Relaxed structures from a DFT study of the etch step *Al + *NH2 + HF(g) → *Al-F + NH3(g) (HF turning NH2 into NH3; once the site has reacted with 1 HF) on AlN(10-10), with one F on each top Al and one H on each top N

They can include metastable forms, forms that only their symmetry keeps from distorting, and reference structures, such as a clean host or a free molecule. Many lattices were held, and may come from another functional. Learned potentials proposed many of the starting structures, and made any amorphous part.

A slab (48 Al, 14 F, 14 H and 48 N atoms), relaxed in r2SCAN+rVV10 with the first 60 atoms held:
124
Lattice="10.556 0 0 -4.6852 8.7729 0 0 0 27.5" pbc="T T F"
F 1.662 0.183 6
F 4.399 1.645 6
F 7.137 3.107 6
F -0.681 4.57 6
F 2.057 6.031 6
F 4.794 7.494 6
H 8.136 1.237 6.637
H 0.318 2.699 6.636
H 3.056 4.161 6.636
H 5.794 5.623 6.637
H -2.025 7.085 6.637
H 0.713 8.548 6.637
Al 1.38 0.71 7.552
N 8.307 0.917 7.597
Al 4.118 2.172 7.552
N 0.489 2.379 7.597
Al 6.856 3.635 7.552
N 3.227 3.841 7.597
Al -0.963 5.097 7.552
N 5.964 5.304 7.597
Al 1.775 6.559 7.552
N -1.854 6.766 7.597
Al 4.513 8.021 7.552
N 0.884 8.228 7.597
Al 6.636 0.751 8.45
N 3.015 0.944 8.467
Al -1.182 2.213 8.45
N 5.753 2.406 8.467
Al 1.556 3.675 8.45
N -2.065 3.868 8.467
Al 4.294 5.137 8.45
N 0.672 5.33 8.467
Al -3.524 6.599 8.45
N 3.41 6.792 8.467
Al -0.787 8.061 8.45
N -4.408 8.254 8.467
N 6.924 0.213 10.236
N -0.894 1.675 10.236
N 1.843 3.137 10.236
N 4.581 4.599 10.236
N -3.237 6.062 10.236
N -0.499 7.524 10.236
Al 0 0 10.25
Al 2.738 1.462 10.25
Al 5.476 2.924 10.25
Al -2.342 4.386 10.25
Al 0.395 5.848 10.25
Al 3.133 7.311 10.25
Al 5.278 0.001 11.14
Al 8.015 1.463 11.14
Al 0.197 2.925 11.14
Al 2.935 4.387 11.14
Al 5.673 5.849 11.14
Al -2.145 7.311 11.14
N 1.646 0.213 11.15
N 4.383 1.675 11.15
N 7.121 3.137 11.151
N -0.697 4.6 11.15
N 2.041 6.062 11.15
N 4.779 7.524 11.15
Al 1.369 0.729 12.928
N 8.284 0.941 12.927
Al 4.121 2.198 12.923
N 0.473 2.406 12.929
Al 6.838 3.664 12.939
N 3.221 3.872 12.923
Al -0.978 5.126 12.937
N 5.96 5.343 12.946
Al 1.763 6.591 12.939
N -1.869 6.795 12.94
Al 4.488 8.034 12.925
N 0.856 8.253 12.944
Al 6.639 0.727 13.839
N 3.035 0.937 13.806
Al 9.368 2.207 13.812
N 5.752 2.407 13.842
Al 1.566 3.675 13.804
N 8.479 3.881 13.831
Al 4.308 5.128 13.833
N 0.673 5.344 13.829
N 6.139 8.239 13.802
Al -3.489 6.581 13.885
N 3.404 6.799 13.851
Al -0.784 8.016 13.88
Al 2.795 1.558 15.522
Al 5.743 8.768 15.525
N 6.905 0.208 15.627
N 9.64 1.65 15.581
Al 5.474 2.956 15.626
N 1.875 3.14 15.569
Al -2.336 4.413 15.628
N 4.59 4.608 15.611
Al 0.385 5.849 15.625
N -3.184 6.112 15.709
Al 3.117 7.329 15.651
N -0.539 7.502 15.698
F 1.545 0.377 16.026
N -0.625 4.471 16.38
Al 8.009 1.452 16.53
N 4.384 1.645 16.471
Al 0.241 2.844 16.473
N 7.138 3.122 16.458
Al 2.954 4.373 16.521
N 2.052 6.028 16.487
N 4.805 7.495 16.468
Al 5.7 5.83 16.554
Al 0.589 8.743 16.561
Al -2.005 7.104 16.929
H 4.186 1.982 17.423
H 6.971 3.446 17.42
H -0.803 4.787 17.351
H 1.878 6.338 17.452
H 4.778 7.802 17.47
F 0.638 2.221 17.962
F 8.245 1.016 18.104
F 3.226 3.801 18.058
F 5.978 5.194 18.065
F -1.513 6 18.135
F 0.855 8.231 18.121
H 2.002 0.522 18.229
N -2.529 8.293 18.244
H -3.968 8.019 18.745
F 5.618 7.935 18.989
H -2.023 8.073 19.098

A slab (48 Al, 14 F, 14 H and 48 N atoms), relaxed in r2SCAN+rVV10 with the first 60 atoms held:
124
Lattice="10.556 0 0 -4.6852 8.7729 0 0 0 27.5" pbc="T T F"
F 1.662 0.183 6
F 4.399 1.645 6
F 7.137 3.107 6
F -0.681 4.57 6
F 2.057 6.031 6
F 4.794 7.494 6
H 8.136 1.237 6.637
H 0.318 2.699 6.636
H 3.056 4.161 6.636
H 5.794 5.623 6.637
H -2.025 7.085 6.637
H 0.713 8.548 6.637
Al 1.38 0.71 7.552
N 8.307 0.917 7.597
Al 4.118 2.172 7.552
N 0.489 2.379 7.597
Al 6.856 3.635 7.552
N 3.227 3.841 7.597
Al -0.963 5.097 7.552
N 5.964 5.304 7.597
Al 1.775 6.559 7.552
N -1.854 6.766 7.597
Al 4.513 8.021 7.552
N 0.884 8.228 7.597
Al 6.636 0.751 8.45
N 3.015 0.944 8.467
Al -1.182 2.213 8.45
N 5.753 2.406 8.467
Al 1.556 3.675 8.45
N -2.065 3.868 8.467
Al 4.294 5.137 8.45
N 0.672 5.33 8.467
Al -3.524 6.599 8.45
N 3.41 6.792 8.467
Al -0.787 8.061 8.45
N -4.408 8.254 8.467
N 6.924 0.213 10.236
N -0.894 1.675 10.236
N 1.843 3.137 10.236
N 4.581 4.599 10.236
N -3.237 6.062 10.236
N -0.499 7.524 10.236
Al 0 0 10.25
Al 2.738 1.462 10.25
Al 5.476 2.924 10.25
Al -2.342 4.386 10.25
Al 0.395 5.848 10.25
Al 3.133 7.311 10.25
Al 5.278 0.001 11.14
Al 8.015 1.463 11.14
Al 0.197 2.925 11.14
Al 2.935 4.387 11.14
Al 5.673 5.849 11.14
Al -2.145 7.311 11.14
N 1.646 0.213 11.15
N 4.383 1.675 11.15
N 7.121 3.137 11.151
N -0.697 4.6 11.15
N 2.041 6.062 11.15
N 4.779 7.524 11.15
Al 1.37 0.727 12.927
N 8.289 0.939 12.926
Al 4.117 2.205 12.924
N 0.48 2.407 12.926
Al 6.842 3.665 12.936
N 3.218 3.878 12.929
Al -0.979 5.125 12.938
N 5.96 5.34 12.937
Al 1.754 6.589 12.938
N -1.868 6.795 12.937
Al 4.492 8.032 12.926
N 0.85 8.255 12.947
Al 6.637 0.738 13.825
N 3.028 0.938 13.811
Al -1.175 2.199 13.807
N 5.75 2.417 13.842
Al 1.562 3.682 13.811
N 8.491 3.863 13.824
Al 4.318 5.132 13.849
N 3.399 6.795 13.83
N 6.149 8.235 13.815
N 0.661 5.352 13.851
Al -3.487 6.56 13.884
Al -0.793 8.016 13.887
Al 2.798 1.56 15.52
Al 5.761 8.756 15.536
N 6.912 0.209 15.604
N 9.672 1.646 15.582
Al 5.481 3.007 15.623
N 1.87 3.135 15.578
Al -2.332 4.402 15.614
N 4.603 4.655 15.631
Al 3.091 7.313 15.609
Al 0.341 5.869 15.653
N -3.162 6.07 15.667
N -0.57 7.537 15.725
F 1.6 0.305 16.128
N -0.639 4.469 16.423
N 4.74 7.514 16.449
Al 8.028 1.436 16.507
N 4.392 1.674 16.459
Al 0.248 2.849 16.491
N 7.158 3.093 16.455
Al 2.968 4.388 16.514
N 2.028 6.034 16.485
Al 0.601 8.771 16.517
Al 5.792 5.926 16.702
Al -2.12 7.189 16.988
H 4.214 2.047 17.4
H 6.968 3.43 17.408
H -0.825 4.812 17.379
H 4.602 7.909 17.389
H 1.876 6.343 17.452
F -3.734 7.192 17.807
F 0.642 2.156 17.965
F 8.352 0.943 18.067
F 3.109 3.776 18.063
F 5.76 4.92 18.06
F 0.937 8.389 18.119
F -1.381 6.177 18.16
H 2.351 0.793 18.43
N -1.835 8.674 18.45
H 3.816 0.052 18.744
H -2.268 8.149 19.209

A slab (48 Al, 14 F, 14 H and 48 N atoms), relaxed in r2SCAN+rVV10 with the first 60 atoms held:
124
Lattice="10.556 0 0 -4.6852 8.7729 0 0 0 27.5" pbc="T T F"
F 1.662 0.183 6
F 4.399 1.645 6
F 7.137 3.107 6
F -0.681 4.57 6
F 2.057 6.031 6
F 4.794 7.494 6
H 8.136 1.237 6.637
H 0.318 2.699 6.636
H 3.056 4.161 6.636
H 5.794 5.623 6.637
H -2.025 7.085 6.637
H 0.713 8.548 6.637
Al 1.38 0.71 7.552
N 8.307 0.917 7.597
Al 4.118 2.172 7.552
N 0.489 2.379 7.597
Al 6.856 3.635 7.552
N 3.227 3.841 7.597
Al -0.963 5.097 7.552
N 5.964 5.304 7.597
Al 1.775 6.559 7.552
N -1.854 6.766 7.597
Al 4.513 8.021 7.552
N 0.884 8.228 7.597
Al 6.636 0.751 8.45
N 3.015 0.944 8.467
Al -1.182 2.213 8.45
N 5.753 2.406 8.467
Al 1.556 3.675 8.45
N -2.065 3.868 8.467
Al 4.294 5.137 8.45
N 0.672 5.33 8.467
Al -3.524 6.599 8.45
N 3.41 6.792 8.467
Al -0.787 8.061 8.45
N -4.408 8.254 8.467
N 6.924 0.213 10.236
N -0.894 1.675 10.236
N 1.843 3.137 10.236
N 4.581 4.599 10.236
N -3.237 6.062 10.236
N -0.499 7.524 10.236
Al 0 0 10.25
Al 2.738 1.462 10.25
Al 5.476 2.924 10.25
Al -2.342 4.386 10.25
Al 0.395 5.848 10.25
Al 3.133 7.311 10.25
Al 5.278 0.001 11.14
Al 8.015 1.463 11.14
Al 0.197 2.925 11.14
Al 2.935 4.387 11.14
Al 5.673 5.849 11.14
Al -2.145 7.311 11.14
N 1.646 0.213 11.15
N 4.383 1.675 11.15
N 7.121 3.137 11.151
N -0.697 4.6 11.15
N 2.041 6.062 11.15
N 4.779 7.524 11.15
N 8.292 0.933 12.936
Al 4.136 2.225 12.887
N 0.475 2.404 12.939
Al 6.858 3.659 12.938
N 3.208 3.879 12.917
Al -0.993 5.117 12.939
N 5.957 5.331 12.936
Al 1.745 6.592 12.925
N -1.882 6.793 12.938
N 0.851 8.254 12.94
Al 1.363 0.717 12.959
Al 4.516 8.035 12.964
N 3.073 0.976 13.739
Al 6.636 0.732 13.819
N 5.76 2.415 13.829
Al 1.541 3.708 13.79
N 8.503 3.835 13.845
Al 4.298 5.124 13.814
N 0.641 5.369 13.841
N 3.384 6.783 13.816
Al 9.404 2.142 13.865
Al -3.516 6.587 13.863
Al -0.802 8.04 13.857
N 6.141 8.245 13.915
Al 2.87 1.714 15.406
N 6.871 0.212 15.611
Al 5.489 2.952 15.61
N 1.851 3.222 15.56
Al 8.205 4.375 15.616
N 4.561 4.571 15.587
Al 0.319 5.873 15.643
N 7.315 6.027 15.645
Al 3.04 7.316 15.577
N 9.678 1.596 15.674
N -0.619 7.535 15.693
F 1.706 0.564 15.836
Al 5.882 8.681 15.854
N 4.383 1.679 16.448
N -0.678 4.502 16.444
N 4.656 7.391 16.43
Al 8.01 1.414 16.52
Al 0.241 2.872 16.495
N 7.138 3.091 16.475
Al 2.922 4.428 16.515
Al 5.642 5.793 16.491
N 1.982 6.057 16.479
Al 0.544 8.765 16.53
Al -2.178 7.117 16.796
H 4.164 2.03 17.39
H 6.975 3.413 17.437
H -0.843 4.828 17.408
H 1.891 6.394 17.447
H 4.471 7.568 17.425
N -3.591 8.131 17.597
F 0.642 2.316 18.016
F 3.234 3.861 18.049
H 1.355 0.227 18.064
F 8.17 0.97 18.139
F 5.963 5.318 18.062
F -1.518 6.344 18.139
F 0.824 8.38 18.125
H -4.005 7.561 18.337
H 3.147 8.283 18.921
F 3.333 7.361 18.998

A slab (48 Al, 14 F, 14 H and 48 N atoms), relaxed in r2SCAN+rVV10 with the first 60 atoms held:
124
Lattice="10.556 0 0 -4.6852 8.7729 0 0 0 27.5" pbc="T T F"
F 1.662 0.183 6
F 4.399 1.645 6
F 7.137 3.107 6
F -0.681 4.57 6
F 2.057 6.031 6
F 4.794 7.494 6
H 8.136 1.237 6.637
H 0.318 2.699 6.636
H 3.056 4.161 6.636
H 5.794 5.623 6.637
H -2.025 7.085 6.637
H 0.713 8.548 6.637
Al 1.38 0.71 7.552
N 8.307 0.917 7.597
Al 4.118 2.172 7.552
N 0.489 2.379 7.597
Al 6.856 3.635 7.552
N 3.227 3.841 7.597
Al -0.963 5.097 7.552
N 5.964 5.304 7.597
Al 1.775 6.559 7.552
N -1.854 6.766 7.597
Al 4.513 8.021 7.552
N 0.884 8.228 7.597
Al 6.636 0.751 8.45
N 3.015 0.944 8.467
Al -1.182 2.213 8.45
N 5.753 2.406 8.467
Al 1.556 3.675 8.45
N -2.065 3.868 8.467
Al 4.294 5.137 8.45
N 0.672 5.33 8.467
Al -3.524 6.599 8.45
N 3.41 6.792 8.467
Al -0.787 8.061 8.45
N -4.408 8.254 8.467
N 6.924 0.213 10.236
N -0.894 1.675 10.236
N 1.843 3.137 10.236
N 4.581 4.599 10.236
N -3.237 6.062 10.236
N -0.499 7.524 10.236
Al 0 0 10.25
Al 2.738 1.462 10.25
Al 5.476 2.924 10.25
Al -2.342 4.386 10.25
Al 0.395 5.848 10.25
Al 3.133 7.311 10.25
Al 5.278 0.001 11.14
Al 8.015 1.463 11.14
Al 0.197 2.925 11.14
Al 2.935 4.387 11.14
Al 5.673 5.849 11.14
Al -2.145 7.311 11.14
N 1.646 0.213 11.15
N 4.383 1.675 11.15
N 7.121 3.137 11.151
N -0.697 4.6 11.15
N 2.041 6.062 11.15
N 4.779 7.524 11.15
Al 1.373 0.729 12.927
N 8.289 0.936 12.925
Al 4.116 2.207 12.93
N 0.482 2.407 12.925
Al 6.838 3.665 12.934
N 3.217 3.88 12.932
Al -0.977 5.126 12.936
N 5.959 5.34 12.938
Al 1.755 6.588 12.937
N -1.871 6.793 12.938
Al 4.495 8.031 12.926
N 0.849 8.257 12.945
Al 6.636 0.74 13.825
N 3.023 0.942 13.821
Al -1.175 2.199 13.8
N 5.75 2.42 13.845
Al 1.565 3.678 13.817
N 8.491 3.862 13.813
N 3.399 6.796 13.825
N 6.157 8.232 13.815
Al 4.32 5.134 13.859
N 0.663 5.351 13.85
Al -3.489 6.553 13.889
Al -0.797 8.022 13.876
Al 2.797 1.557 15.543
Al 5.772 8.765 15.527
N 6.913 0.197 15.603
N 9.671 1.645 15.572
Al 5.479 3.032 15.629
N 1.863 3.131 15.589
Al -2.338 4.385 15.599
N 4.598 4.673 15.641
Al 0.343 5.873 15.648
Al 3.104 7.304 15.603
N -3.165 6.052 15.674
N -0.572 7.546 15.709
F 1.608 0.297 16.182
N 4.405 1.693 16.447
N 7.169 3.077 16.44
N -0.65 4.476 16.406
Al 5.282 0.017 16.488
Al 8.032 1.426 16.496
Al 0.237 2.853 16.49
Al 2.968 4.392 16.517
N 2.024 6.043 16.481
N 4.751 7.533 16.451
Al 5.824 5.967 16.812
Al -2.097 7.112 16.937
H 4.202 2.013 17.403
H 6.968 3.415 17.39
H -0.799 4.795 17.373
H 4.56 7.951 17.37
H 1.871 6.325 17.456
F 0.507 2.188 17.991
F 5.786 4.78 18.042
N -3.659 7.16 18.049
F 8.304 0.89 18.056
F 3.08 3.833 18.083
F -1.143 6.297 18.119
F 0.844 8.42 18.14
F 3.164 0.012 18.32
H -3.999 8.067 18.359
H -0.606 8.564 18.564
H -3.41 6.68 18.912

A slab (48 Al, 14 F, 14 H and 48 N atoms), relaxed in r2SCAN+rVV10 with the first 60 atoms held:
124
Lattice="10.556 0 0 -4.6852 8.7729 0 0 0 27.5" pbc="T T F"
F 1.662 0.183 6
F 4.399 1.645 6
F 7.137 3.107 6
F -0.681 4.57 6
F 2.057 6.031 6
F 4.794 7.494 6
H 8.136 1.237 6.637
H 0.318 2.699 6.636
H 3.056 4.161 6.636
H 5.794 5.623 6.637
H -2.025 7.085 6.637
H 0.713 8.548 6.637
Al 1.38 0.71 7.552
N 8.307 0.917 7.597
Al 4.118 2.172 7.552
N 0.489 2.379 7.597
Al 6.856 3.635 7.552
N 3.227 3.841 7.597
Al -0.963 5.097 7.552
N 5.964 5.304 7.597
Al 1.775 6.559 7.552
N -1.854 6.766 7.597
Al 4.513 8.021 7.552
N 0.884 8.228 7.597
Al 6.636 0.751 8.45
N 3.015 0.944 8.467
Al -1.182 2.213 8.45
N 5.753 2.406 8.467
Al 1.556 3.675 8.45
N -2.065 3.868 8.467
Al 4.294 5.137 8.45
N 0.672 5.33 8.467
Al -3.524 6.599 8.45
N 3.41 6.792 8.467
Al -0.787 8.061 8.45
N -4.408 8.254 8.467
N 6.924 0.213 10.236
N -0.894 1.675 10.236
N 1.843 3.137 10.236
N 4.581 4.599 10.236
N -3.237 6.062 10.236
N -0.499 7.524 10.236
Al 0 0 10.25
Al 2.738 1.462 10.25
Al 5.476 2.924 10.25
Al -2.342 4.386 10.25
Al 0.395 5.848 10.25
Al 3.133 7.311 10.25
Al 5.278 0.001 11.14
Al 8.015 1.463 11.14
Al 0.197 2.925 11.14
Al 2.935 4.387 11.14
Al 5.673 5.849 11.14
Al -2.145 7.311 11.14
N 1.646 0.213 11.15
N 4.383 1.675 11.15
N 7.121 3.137 11.151
N -0.697 4.6 11.15
N 2.041 6.062 11.15
N 4.779 7.524 11.15
Al 1.372 0.73 12.928
N 8.285 0.939 12.922
Al 4.121 2.201 12.925
N 0.476 2.408 12.928
Al 6.836 3.662 12.939
N 3.22 3.874 12.927
Al -0.977 5.126 12.937
N 5.96 5.34 12.944
Al 1.761 6.59 12.939
N -1.869 6.795 12.94
Al 4.49 8.033 12.923
N 0.854 8.254 12.946
Al 6.637 0.734 13.833
N 3.033 0.943 13.802
Al 9.37 2.205 13.803
Al 1.565 3.678 13.813
N 8.479 3.874 13.828
Al 4.313 5.123 13.838
N 0.668 5.347 13.832
N 3.41 6.794 13.843
N 6.144 8.234 13.805
N 5.752 2.414 13.851
Al -3.487 6.571 13.88
Al -0.791 8.022 13.884
Al 10.446 0.005 15.521
Al 2.813 1.566 15.525
N 6.914 0.212 15.61
N 9.644 1.651 15.568
N 1.878 3.142 15.583
Al -2.337 4.393 15.623
N 4.598 4.613 15.624
Al 0.369 5.859 15.63
Al 3.109 7.33 15.628
Al 5.47 2.949 15.65
N -3.193 6.082 15.698
N -0.569 7.512 15.709
F 1.567 0.387 16.03
N -0.632 4.468 16.38
Al 8.019 1.439 16.521
N 4.394 1.639 16.467
Al 0.241 2.845 16.473
N 7.144 3.108 16.487
Al 2.951 4.387 16.529
N 2.045 6.039 16.46
N 4.806 7.506 16.471
Al 5.703 5.836 16.56
Al 0.595 8.743 16.554
Al -2.05 7.083 16.926
H -0.792 4.793 17.351
H 1.868 6.356 17.424
H 4.638 7.858 17.423
H 4.153 1.834 17.467
H 6.985 3.428 17.452
F 0.539 2.176 17.965
F 8.357 0.897 18.055
F 3.202 3.942 18.099
F 5.985 5.32 18.117
F -1.371 6.081 18.131
F 0.984 8.171 18.065
H 1.164 0.07 18.233
N -2.774 8.158 18.244
H 2.939 0.429 18.744
F 3.554 1.186 18.986
H -2.869 7.609 19.094

A slab (48 Al, 14 F, 14 H and 48 N atoms), relaxed in r2SCAN+rVV10 with the first 60 atoms held:
124
Lattice="10.556 0 0 -4.6852 8.7729 0 0 0 27.5" pbc="T T F"
F 1.662 0.183 6
F 4.399 1.645 6
F 7.137 3.107 6
F -0.681 4.57 6
F 2.057 6.031 6
F 4.794 7.494 6
H 8.136 1.237 6.637
H 0.318 2.699 6.636
H 3.056 4.161 6.636
H 5.794 5.623 6.637
H -2.025 7.085 6.637
H 0.713 8.548 6.637
Al 1.38 0.71 7.552
N 8.307 0.917 7.597
Al 4.118 2.172 7.552
N 0.489 2.379 7.597
Al 6.856 3.635 7.552
N 3.227 3.841 7.597
Al -0.963 5.097 7.552
N 5.964 5.304 7.597
Al 1.775 6.559 7.552
N -1.854 6.766 7.597
Al 4.513 8.021 7.552
N 0.884 8.228 7.597
Al 6.636 0.751 8.45
N 3.015 0.944 8.467
Al -1.182 2.213 8.45
N 5.753 2.406 8.467
Al 1.556 3.675 8.45
N -2.065 3.868 8.467
Al 4.294 5.137 8.45
N 0.672 5.33 8.467
Al -3.524 6.599 8.45
N 3.41 6.792 8.467
Al -0.787 8.061 8.45
N -4.408 8.254 8.467
N 6.924 0.213 10.236
N -0.894 1.675 10.236
N 1.843 3.137 10.236
N 4.581 4.599 10.236
N -3.237 6.062 10.236
N -0.499 7.524 10.236
Al 0 0 10.25
Al 2.738 1.462 10.25
Al 5.476 2.924 10.25
Al -2.342 4.386 10.25
Al 0.395 5.848 10.25
Al 3.133 7.311 10.25
Al 5.278 0.001 11.14
Al 8.015 1.463 11.14
Al 0.197 2.925 11.14
Al 2.935 4.387 11.14
Al 5.673 5.849 11.14
Al -2.145 7.311 11.14
N 1.646 0.213 11.15
N 4.383 1.675 11.15
N 7.121 3.137 11.151
N -0.697 4.6 11.15
N 2.041 6.062 11.15
N 4.779 7.524 11.15
Al 1.372 0.73 12.928
N 8.285 0.939 12.923
Al 4.121 2.2 12.925
N 0.476 2.408 12.928
Al 6.836 3.662 12.939
N 3.22 3.874 12.927
Al -0.978 5.126 12.937
N 5.96 5.341 12.944
Al 1.761 6.59 12.939
N -1.869 6.795 12.94
Al 4.49 8.033 12.923
N 0.854 8.254 12.947
Al 6.637 0.734 13.833
N 3.033 0.943 13.803
Al 9.369 2.206 13.803
Al 1.566 3.677 13.812
N 8.478 3.875 13.828
Al 4.313 5.123 13.838
N 0.669 5.346 13.83
N 3.41 6.795 13.843
N 6.143 8.234 13.805
N 5.752 2.414 13.851
Al -3.487 6.572 13.88
Al -0.791 8.022 13.884
Al 10.445 0.005 15.522
Al 2.813 1.565 15.526
N 6.914 0.212 15.611
N 9.643 1.651 15.569
N 1.878 3.142 15.582
Al -2.337 4.396 15.624
N 4.598 4.612 15.624
Al 0.37 5.858 15.627
Al 3.109 7.331 15.628
Al 5.47 2.949 15.65
N -3.194 6.085 15.699
N -0.568 7.509 15.709
F 1.565 0.387 16.03
N -0.63 4.468 16.377
Al 8.019 1.44 16.522
N 4.393 1.639 16.467
Al 0.241 2.845 16.471
N 7.144 3.109 16.488
Al 2.951 4.387 16.528
N 2.046 6.039 16.458
N 4.806 7.506 16.473
Al 5.703 5.835 16.561
Al 0.595 8.742 16.554
Al -2.047 7.083 16.929
H -0.793 4.792 17.349
H 1.869 6.355 17.422
H 4.638 7.86 17.425
H 4.158 1.836 17.469
H 6.985 3.431 17.452
F 0.54 2.178 17.964
F 8.355 0.9 18.058
F 3.197 3.948 18.1
F 5.985 5.32 18.117
F -1.4 6.058 18.132
F 0.98 8.169 18.066
H 1.207 0.097 18.237
N -2.734 8.182 18.247
H 2.986 0.455 18.753
F 3.593 1.213 19
H -2.824 7.639 19.102

A slab (48 Al, 14 F, 11 H and 47 N atoms), relaxed in r2SCAN+rVV10 with the first 60 atoms held:
120
Lattice="10.556 0 0 -4.6852 8.7729 0 0 0 27.5" pbc="T T F"
F 1.662 0.183 6
F 4.399 1.645 6
F 7.137 3.107 6
F -0.681 4.57 6
F 2.057 6.031 6
F 4.794 7.494 6
H 8.136 1.237 6.637
H 0.318 2.699 6.636
H 3.056 4.161 6.636
H 5.794 5.623 6.637
H -2.025 7.085 6.637
H 0.713 8.548 6.637
Al 1.38 0.71 7.552
N 8.307 0.917 7.597
Al 4.118 2.172 7.552
N 0.489 2.379 7.597
Al 6.856 3.635 7.552
N 3.226 3.841 7.597
Al -0.962 5.097 7.552
N 5.964 5.304 7.597
Al 1.775 6.559 7.552
N -1.854 6.766 7.597
Al 4.513 8.021 7.552
N 0.884 8.228 7.597
Al 6.636 0.751 8.45
Al -1.182 2.213 8.45
Al 1.556 3.675 8.45
Al 4.294 5.137 8.45
Al -3.524 6.599 8.45
Al -0.787 8.061 8.45
N 3.015 0.944 8.467
N 5.753 2.406 8.467
N -2.066 3.868 8.467
N 0.672 5.33 8.467
N 3.41 6.792 8.467
N -4.408 8.254 8.467
Al 0 0 10.25
N 6.924 0.213 10.236
Al 2.738 1.462 10.25
N -0.894 1.675 10.236
Al 5.476 2.924 10.25
N 1.843 3.137 10.236
Al -2.342 4.386 10.25
N 4.581 4.6 10.236
Al 0.395 5.848 10.25
N -3.237 6.062 10.236
Al 3.133 7.311 10.25
N -0.5 7.524 10.236
Al 5.278 0.001 11.14
Al 8.015 1.463 11.14
Al 0.197 2.925 11.14
Al 2.935 4.387 11.14
Al 5.673 5.849 11.14
Al -2.146 7.312 11.14
N 1.646 0.213 11.15
N 4.383 1.675 11.15
N 7.121 3.137 11.151
N -0.697 4.6 11.15
N 2.041 6.062 11.15
N 4.778 7.524 11.15
Al 1.371 0.728 12.934
N 8.282 0.946 12.925
Al 4.118 2.191 12.936
N 0.472 2.403 12.929
Al 6.837 3.667 12.94
N 3.224 3.867 12.925
Al -0.976 5.126 12.937
N 5.959 5.345 12.943
Al 1.764 6.587 12.935
N -1.868 6.797 12.936
Al 4.483 8.039 12.918
N 0.862 8.253 12.937
Al 6.637 0.732 13.838
N 3.028 0.932 13.837
Al 9.362 2.219 13.807
N 5.754 2.413 13.848
Al 1.576 3.655 13.812
N 8.475 3.892 13.84
Al 4.309 5.126 13.832
N 0.685 5.323 13.814
N 3.406 6.799 13.847
N 6.128 8.243 13.801
Al -3.493 6.589 13.872
Al -0.775 8.016 13.869
Al 10.401 0.026 15.509
N 6.903 0.218 15.621
Al 2.782 1.525 15.585
N 9.62 1.681 15.576
Al 5.477 2.959 15.636
N 1.872 3.131 15.59
Al -2.339 4.428 15.64
N 4.601 4.617 15.612
Al 0.425 5.832 15.6
Al 3.104 7.337 15.637
N -3.194 6.134 15.694
N -0.485 7.467 15.651
F 1.469 0.401 16.061
N -0.628 4.514 16.4
Al 8 1.46 16.529
N 4.406 1.651 16.474
Al 0.227 2.865 16.488
N 7.138 3.14 16.492
Al 2.968 4.363 16.53
Al 5.696 5.851 16.547
N 2.076 6.017 16.476
N 4.798 7.521 16.474
Al 0.574 8.733 16.572
Al -1.93 7.078 16.85
H 4.184 1.942 17.436
H -0.804 4.796 17.377
H 1.878 6.346 17.431
H 4.631 7.871 17.428
H 6.972 3.462 17.455
F -1.834 8.5 17.763
F 0.506 2.304 18.015
F 8.319 0.922 18.067
F 3.243 3.805 18.068
F 5.879 5.335 18.112
F -1.818 5.983 18.127
F 1.006 8.164 18.076
